DFT results

Compound & Space group & Case & Method & Remark & E$_{surf}$ [J/m2] \\
\hline
KCaBrI2 & P21/m & (010) surface, 4.6 Å film & HSE03 & doubtful: it includes the strain energy of another functional's geometry & 0.12 \\